Calculated properties

Task: estimate the r²SCAN on HSE06 geometries result for Ca substituting for Al adjacent to N substituting for O in alpha-aluminium oxide (charge +1, spin 1/2, about C1 symmetry, nucleus: N with 1 O at 1.42 Å, 2 Al at 1.88 to 1.90 Å and 1 Ca at 2.40 Å, part of the defect and with the most spin) (remark: this charge is never the stable one; in a test radical the isotropic part was over 25% off the all-electron value).
Answer: ¹⁴N Fermi contact hyperfine constant 47.5 MHz and ¹⁴N anisotropic hyperfine constant b (A∥ = a + 2b) 33.7 MHz

Task: estimate the harmonic transition-state theory on optB88-vdW//rev-vdW-DF2 result for the decomposition of surface-bound CH3OH to surface-bound CH3O and H on Mo(321) with 6.3 coadsorbed Br atoms per nm² (slab cell with a surface area of 1.11 nm²) (remark: the same calculation in rev-vdW-DF2 missed its lab check on clean surfaces' barriers).
Answer: base-10 logarithm of the forward reaction rate constant in s⁻¹ at 200 °C 10.8, base-10 logarithm of the forward reaction rate constant in s⁻¹ at 300 °C 11.2, base-10 logarithm of the forward reaction rate constant in s⁻¹ at 400 °C 11.5 and log10 of the reverse rate constant in s⁻¹ at 300 °C, per site at unit coverages -1.5

Q: What does HSE06 on r²SCAN geometries give for a Ga atom (bonded to 4 O; 3.96 Å from the defect) at an O vacancy (charge 0; the missing O was bonded to 2 Ga and 1 Zn; nearest metals Ga at 1.5 Å, Ga at 1.6 Å, Zn at 2.7 Å, Ga at 3.0 Å and Ga at 3.5 Å) in amorphous In-Ga-Zn-O (In:Ga:Zn = 1:4:1) (remark: such values missed their lab check; a learned potential made the glass)?
A: The ⁷¹Ga NMR quadrupolar coupling parameter C_Q is 15.9 MHz.

Task: estimate the r2SCAN meta-GGA result for an O atom (bonded to 3 In; 3.62 Å from the defect) at interstitial H (charge -1; as a hydroxyl; nearest metals In at 2.6 Å, Ga at 2.7 Å, In at 2.8 Å, Ga at 2.8 Å and In at 2.8 Å) in amorphous In-Ga-Zn-O (In:Ga:Zn = 2:2:1) (remark: not checked against measurements; a learned potential made the glass; metals trap two of the electrons, and in HSE06 such forms are almost never as stable as charge +1; includes a lasting rearrangement of the glass; without the cell's charged background, about 0.2 eV higher per unit of positive charge; with the core hole its sign may differ).
Answer: initial-state contribution to the O 1s binding energy shift from the average over O atoms in the defect-free film -0.51 eV and initial-state chemical shift of the O 1s XPS binding energy from the same atom's defect-free value -0.30 eV